Calculated properties

Compound & Symmetry & Functional & Result \\
\hline
strontium chromium fluoride Sr2CrF8 & C2/m, monoclinic & r²SCAN+U & main component V_zz of the EFG tensor at Sr 6.94 ×10²¹ V/m²; EFG asymmetry (Sr) 0.23; magnitude of the Sr quadrupole coupling constant 51.2 MHz; highest Sr NQR frequency 8.50 MHz; main component V_zz of the EFG tensor at Cr -8.16 ×10²¹ V/m²; EFG asymmetry (Cr) 0.82 \\
C16H12F3NO2 & P-1, triclinic & r²SCAN+rVV10 & main component V_zz of the EFG tensor at N -2.28 ×10²¹ V/m²; EFG asymmetry (N) 0.13; magnitude of the N quadrupole coupling constant 1.13 MHz; highest N NQR frequency 0.882 MHz \\
MgAg3Zn8 & P3m1 & DFT (r2SCAN) & main component V_zz of the EFG tensor at Mg 0.09 ×10²¹ V/m²; EFG asymmetry (Mg) 0.00; magnitude of the Mg quadrupole coupling constant 0.423 MHz; highest Mg NQR frequency 0.127 MHz \\
MgMnO(PO4) & Cc, monoclinic & r²SCAN+U & main component V_zz of the EFG tensor at Mg -2.68 ×10²¹ V/m²; EFG asymmetry (Mg) 0.18; magnitude of the Mg quadrupole coupling constant 12.9 MHz; highest Mg NQR frequency 3.84 MHz; main component V_zz of the EFG tensor at Mn -2.72 ×10²¹ V/m²; EFG asymmetry (Mn) 0.61 \\
CsPa(AsO4)2 & P-3m1 & DFT (r2SCAN) & main component V_zz of the EFG tensor at Cs 6.76 ×10²¹ V/m²; EFG asymmetry (Cs) 0.00; magnitude of the Cs quadrupole coupling constant 0.561 MHz; highest Cs NQR frequency 0.120 MHz; main component V_zz of the EFG tensor at Pa -0.86 ×10²¹ V/m²; EFG asymmetry (Pa) 0.00 \\
Sc-Mg-Ru compound Sc6MgRu5 & Immm, orthorhombic & DFT (r2SCAN) & main component V_zz of the EFG tensor at Mg 0.81 ×10²¹ V/m²; EFG asymmetry (Mg) 0.36; magnitude of the Mg quadrupole coupling constant 3.88 MHz; highest Mg NQR frequency 1.14 MHz \\
TmYAg2Se4 & Cmm2 & DFT (r2SCAN) & main component V_zz of the EFG tensor at Ag 5.71 ×10²¹ V/m²; EFG asymmetry (Ag) 0.07; main component V_zz of the EFG tensor at Y 0.96 ×10²¹ V/m²; EFG asymmetry (Y) 0.08 \\
Cr-Mn-Ni compound Cr2MnNi9 & P4/mmm, tetragonal & DFT (r2SCAN) & main component V_zz of the EFG tensor at Cr 0.38 ×10²¹ V/m²; EFG asymmetry (Cr) 0.00; magnitude of the Cr quadrupole coupling constant 1.38 MHz; highest Cr NQR frequency 0.689 MHz; main component V_zz of the EFG tensor at Mn 0.24 ×10²¹ V/m²; EFG asymmetry (Mn) 0.00 \\
Na2FeAtO6 & P21/c & r²SCAN+U & main component V_zz of the EFG tensor at Na -0.76 ×10²¹ V/m²; EFG asymmetry (Na) 0.37; magnitude of the Na quadrupole coupling constant 1.92 MHz; highest Na NQR frequency 0.984 MHz; main component V_zz of the EFG tensor at Fe -0.73 ×10²¹ V/m²; EFG asymmetry (Fe) 0.82 \\
barium silver oxide Ba6Ag2O & P21/c, monoclinic & DFT (r2SCAN) & main component V_zz of the EFG tensor at Ag 4.67 ×10²¹ V/m²; EFG asymmetry (Ag) 0.51; main component V_zz of the EFG tensor at O -1.55 ×10²¹ V/m²; EFG asymmetry (O) 0.63; magnitude of the O quadrupole coupling constant 0.957 MHz; highest O NQR frequency 0.269 MHz \\
Ba-Pd-Ga-Al compound BaPd2GaAl2 & Cmcm, orthorhombic & DFT (r2SCAN) & main component V_zz of the EFG tensor at Al -2.63 ×10²¹ V/m²; EFG asymmetry (Al) 0.91; magnitude of the Al quadrupole coupling constant 9.33 MHz; highest Al NQR frequency 2.51 MHz \\
C18H20Cu2I2N2O4S2 & P-1, triclinic & r²SCAN+rVV10 & main component V_zz of the EFG tensor at I 24.0 ×10²¹ V/m²; EFG asymmetry (I) 0.99; magnitude of the I quadrupole coupling constant 400 MHz; highest I NQR frequency 106 MHz \\
bismuth titanium tantalum oxide Bi3TiTaO9 & P21, monoclinic & DFT (r2SCAN) & main component V_zz of the EFG tensor at Ti 2.23 ×10²¹ V/m²; EFG asymmetry (Ti) 0.38; magnitude of the Ti quadrupole coupling constant 13.3 MHz; highest Ti NQR frequency 2.82 MHz; main component V_zz of the EFG tensor at Ta 9.14 ×10²¹ V/m²; EFG asymmetry (Ta) 0.29 \\
rubidium lithium gallium fluoride Rb2LiGa3F12 & R-3m, rhombohedral & DFT (r2SCAN) & main component V_zz of the EFG tensor at Rb 0.85 ×10²¹ V/m²; EFG asymmetry (Rb) 0.00; magnitude of the Rb quadrupole coupling constant 2.74 MHz; highest Rb NQR frequency 1.37 MHz; main component V_zz of the EFG tensor at Li 0.028 ×10²¹ V/m²; EFG asymmetry (Li) 0.00 \\
Ca2IrCu3 & R-3m & DFT (r2SCAN) & main component V_zz of the EFG tensor at Ca 1.55 ×10²¹ V/m²; EFG asymmetry (Ca) 0.00; magnitude of the Ca quadrupole coupling constant 1.53 MHz; highest Ca NQR frequency 0.329 MHz; main component V_zz of the EFG tensor at Cu -7.04 ×10²¹ V/m²; EFG asymmetry (Cu) 0.27 \\
Mg-Pd-Zn compound Mg4Pd3Zn & P4/mmm, tetragonal & DFT (r2SCAN) & main component V_zz of the EFG tensor at Zn 0.41 ×10²¹ V/m²; EFG asymmetry (Zn) 0.00; magnitude of the Zn quadrupole coupling constant 1.20 MHz; highest Zn NQR frequency 0.360 MHz \\